Calculated properties

We ran r²SCAN+rVV10 on PtSeI (P42/mmc) and found that its theoretical bandgap is 0.00 eV.
When LuKSe2 (#166) is calculated with a calculation of effective masses (r²SCAN on HSE06's structure, without spin-orbit coupling), the minimum eigenvalue of the hole effective-mass tensor is 0.49 mₑ, the highest hole effective mass in any crystal direction is 3.73 mₑ, the energy separation to the next band at the valence band maximum is 0.00 eV, the smallest vertical gap to the next band up among states near the conduction band edge is 2.22 eV, the minimum splitting between the top two valence bands near the VBM is 0.00 eV and the average effective mass of the heavier carrier (r2SCAN) is 0.68 mₑ.